(101) surface of α-cristobalite SiO2 with 4.9 Q³ silanols/nm², band of the O-H stretch of hydrogen-bonded OH bonded to Si (one mode per cell) at the reacting site before the step O-HfCl3* + NH3 → O-HfCl2(NH2)* + HCl (earlier: HfCl4 binds at O-H and loses Cl as HCl), 1.6 nm² cell / rev-vdW-DF2 (remark: not checked against measurements) / infrared intensity I_⊥ (per cell, field perpendicular to the surface plane) 120 km/mol
monoclinic HfO2 (P21/c), La on Hf's site next to W on Hf's site, charge -1, spin 1, about C1 symmetry, nucleus: W with 7 O at 1.97 to 2.21 Å, part of the defect and with the most spin / HSE06 / Voronoi spin population of the atom 1.492 electrons / spin-up minus spin-down s occupation in the atom's PAW sphere 0.070 electrons / PAW-sphere p spin population of the atom 0.006 electrons / d-orbital spin population in the atom's PAW sphere 1.418 electrons / atomic f spin population ρ_f (PAW sphere) 0.001 electrons